Calculated properties

Task: estimate the r2SCAN+D3(BJ) result for Zr2Pt4S6AsSe5 (Cm) (close pair) (remark: doubtful: the result may have an error that comes from the set-up or the analysis).
Answer: interaction energy of the pair (negative for attraction) -0.233 eV

Task: estimate the GFN1-xTB (tight binding) result for In2B25P27 (#119) (pair in the middle configuration).
Answer: interaction energy of the pair (negative for attraction) -0.965 eV

Task: estimate the optB88-vdW result for Rb3K3Pd3SiC5 (P3) (far pair) (remark: doubtful: it includes the strain energy of another functional's geometry).
Answer: interaction energy of the pair (negative for attraction) -0.542 eV

Q: What does r²SCAN give for Cd4GaP7 (P1) (far pair)?
A: The interaction energy of the pair (negative for attraction) is -0.294 eV.

Q: What does HSE give for Mn6Al11Tl (#38) (pair in the middle configuration) (remark: not the ground state; doubtful: it includes the strain energy of another functional's geometry)?
A: The interaction energy of the pair (negative for attraction) is -0.259 eV.

Q: What does HSE give for Hf2Zr5TaON7 (P1) (close pair) (remark: doubtful: it includes the strain energy of another functional's geometry)?
A: The interaction energy of the pair (negative for attraction) is 0.339 eV.

Q: What does HSE give for Co7Al11Ge (#1) (two solute atoms near each other) (remark: doubtful: it includes the strain energy of another functional's geometry)?
A: The interaction energy of the pair (negative for attraction) is 0.545 eV.

Q: What does r2SCAN+D3(BJ) give for Ga10Al6PSe13S2 (#156) (distant pair)?
A: The interaction energy of the pair (negative for attraction) is -0.141 eV.

Q: What does GGA-PBEsol give for SrMo15 (R-3m) (close pair) (remark: doubtful)?
A: The interaction energy of the pair (negative for attraction) is -0.601 eV.

Q: What does r²SCAN give for Al21Si2P10As9 (P1) (close pair) (remark: doubtful)?
A: The interaction energy of the pair (negative for attraction) is -0.604 eV.

Task: estimate the r2SCAN+rVV10 result for Ba7Tl12Zn2S14 (#1) (two solute atoms near each other).
Answer: interaction energy of the pair (negative for attraction) -0.632 eV

Task: estimate the HSE result for Ba9LaAu4Bi2 (#12) (distant pair) (remark: doubtful: it includes the strain energy of another functional's geometry).
Answer: interaction energy of the pair (negative for attraction) -0.103 eV

Q: What does GGA-PBEsol give for Ca4Ta4SO13 (Pmm2) (middle pair)?
A: The interaction energy of the pair (negative for attraction) is -2.051 eV.

Task: estimate the rVV10 result for Bi6S11I (#8) (distant pair).
Answer: interaction energy of the pair (negative for attraction) -0.459 eV

Q: What does r²SCAN give for Sr6Y3CdAg5 (#26) (pair in the middle configuration) (remark: doubtful: the cell, or its vacuum, may be too small for this result)?
A: The interaction energy of the pair (negative for attraction) is -0.044 eV.

Task: estimate the HSE result for Sc8TiC6 (#1) (distant pair) (remark: doubtful: it includes the strain energy of another functional's geometry).
Answer: interaction energy of the pair (negative for attraction) -0.050 eV

Q: What does r2SCAN+D3(BJ) give for Zr2Ta2Se7S (#6) (two solute atoms near each other) (remark: doubtful: the cell, or its vacuum, may be too small for this result)?
A: The interaction energy of the pair (negative for attraction) is 0.011 eV.

Q: What does r²SCAN give for RuSi7Ge8 (#115) (distant pair)?
A: The interaction energy of the pair (negative for attraction) is 0.134 eV.

Q: What does r2SCAN+rVV10 give for Sr4Zn3SF13 (#189) (pair in the middle configuration) (remark: doubtful: the cell's symmetry or starting geometry may have kept it from a lower structure)?
A: The interaction energy of the pair (negative for attraction) is 0.385 eV.

Task: estimate the GGA-PBEsol result for Cd9Se3Te5S (#143) (distant pair).
Answer: interaction energy of the pair (negative for attraction) -0.033 eV

Task: estimate the GGA-PBEsol result for Cd25Fe2S27 (#44) (two solute atoms near each other) (remark: doubtful).
Answer: interaction energy of the pair (negative for attraction) 0.097 eV

Task: estimate the MACE-MPA-0 (machine-learned potential) result for Sc7SnO12 (#1) (pair in the middle configuration).
Answer: interaction energy of the pair (negative for attraction) 0.500 eV

Task: estimate the AM05 result for Mg7BeC16 (#71) (pair in the middle configuration) (remark: doubtful: it includes the strain energy of another functional's geometry).
Answer: interaction energy of the pair (negative for attraction) -0.261 eV

Q: What does MACE-MPA-0 (machine-learned potential) give for Fe8Al5ZnGe2 (#107) (pair in the middle configuration)?
A: The interaction energy of the pair (negative for attraction) is -0.144 eV.

Task: estimate the AM05 result for Ir4NbSn7 (Fd-3m) (far pair) (remark: doubtful: it includes the strain energy of another functional's geometry).
Answer: interaction energy of the pair (negative for attraction) 0.507 eV

Q: What does WC give for Mg9La16Y2 (#12) (two solute atoms near each other) (remark: doubtful: it includes the strain energy of another functional's geometry)?
A: The interaction energy of the pair (negative for attraction) is -0.006 eV.

Q: What does CHGNet 0.3.0 (machine-learned potential) give for Mg7CuSi4 (#2) (two solute atoms near each other)?
A: The interaction energy of the pair (negative for attraction) is 0.019 eV.

Q: What does HSE06+D3(BJ) give for YTa7Se4 (Imm2) (far pair) (remark: doubtful: it includes the strain energy of another functional's geometry)?
A: The interaction energy of the pair (negative for attraction) is -2.976 eV.

Q: What does HSE06+D3(BJ) give for In3Ga21Te10Br2S12 (P3) (far pair) (remark: doubtful: it includes the strain energy of another functional's geometry)?
A: The interaction energy of the pair (negative for attraction) is 0.101 eV.

Q: What does r²SCAN give for Cs7KCd4Pb4 (#8) (pair in the middle configuration)?
A: The interaction energy of the pair (negative for attraction) is -0.009 eV.

Q: What does HSE give for Ir3Rh15Al16Ga2 (#12) (distant pair) (remark: doubtful: it includes the strain energy of another functional's geometry)?
A: The interaction energy of the pair (negative for attraction) is 0.005 eV.

Task: estimate the mBEEF result for Li4Mn2Br7Cl (#44) (pair in the middle configuration) (remark: doubtful: it includes the strain energy of another functional's geometry).
Answer: interaction energy of the pair (negative for attraction) -0.015 eV